First-principles data

- polar o-phase (Pca21) Hf0.5Zr0.5O2 (100) film with 12 layers of metal ions and vacuum on both sides, polar axis c, Hf and Zr in alternate planes, bare: r2SCAN+rVV10 (remark: not checked against measurements) average bond length d_avg in cation layer 1 counted from the face on the positive side of the polarization 2.053 Å, average bond length d_avg in cation layer 2 counted from the face on the positive side of the polarization 2.116 Å, average bond length d_avg in cation layer 3 counted from the face on the positive side of the polarization 2.132 Å, average bond length d_avg in cation layer 4 counted from the face on the positive side of the polarization 2.137 Å, average bond length d_avg in cation layer 5 counted from the face on the positive side of the polarization 2.138 Å, average bond length d_avg in cation layer 6 counted from the face on the positive side of the polarization 2.139 Å
- M-phase (P21/c) HfO2 (100) film with 6 layers of metal ions and vacuum on both sides, with 2 HCl taken up on each face per 27 Å² cell: r2SCAN+rVV10 (remark: not checked against measurements) average bond distance in metal layer 1 counting inward from the surface (mean of top and bottom) 2.209 Å, average bond distance in metal layer 2 counting inward from the surface (mean of top and bottom) 2.126 Å, average bond distance in metal layer 3 counting inward from the surface (mean of top and bottom) 2.126 Å
- M-phase (P21/c) ZrO2 (111) film with 2 layers of metal ions and vacuum on both sides, with 4 × (O replaced by 2 F) on each face per 49 Å² cell: r2SCAN+rVV10 (remark: not checked against measurements) average bond distance in metal layer 1 counting inward from the surface (mean of top and bottom) 2.091 Å
- isolated ZnO(10-10) slab of 3 cation planes built from the P6_3mc wurtzite phase, bare: r2SCAN+rVV10 (remark: not checked against measurements) average bond distance in metal layer 1 counting inward from the surface (mean of top and bottom) 1.921 Å, average bond distance in metal layer 2 counting inward from the surface (mean of top and bottom) 1.967 Å
- theta-Al2O3 (001) slab model (space group C2/m, 6 cation layers, no substrate), indexed on a 11.8 × 2.9 × 5.6 Å cell, 2×1 cell, with 1 × (3 O replaced by 2 N) on each face per 34 Å² cell: r2SCAN+rVV10 (remark: not checked against measurements) average bond distance in metal layer 1 counting inward from the surface (mean of top and bottom) 1.832 Å, average bond distance in metal layer 2 counting inward from the surface (mean of top and bottom) 1.845 Å, average bond distance in metal layer 3 counting inward from the surface (mean of top and bottom) 1.850 Å
- a free-standing (100) film of 2 cation layers cut from rutile (P42/mnm) GeO2, bare: r2SCAN+rVV10 (remark: not checked against measurements; the film left that phase as it relaxed, and what it became depends on the search) average bond distance in metal layer 1 counting inward from the surface (mean of top and bottom) 1.758 Å
- freestanding 2-cation-layer (100) slab cleaved from bulk C2/m β-Ga2O3, indexed on a 12.2 × 3.0 × 5.8 Å cell, bare: r2SCAN+rVV10 (remark: not checked against measurements) average bond distance in metal layer 1 counting inward from the surface (mean of top and bottom) 1.917 Å
- a free-standing (110) film of 6 cation layers cut from rutile (P42/mnm) TiO2, bare: r2SCAN+rVV10 (remark: not checked against measurements) average bond distance in metal layer 1 counting inward from the surface (mean of top and bottom) 1.916 Å, average bond distance in metal layer 2 counting inward from the surface (mean of top and bottom) 1.941 Å, average bond distance in metal layer 3 counting inward from the surface (mean of top and bottom) 1.947 Å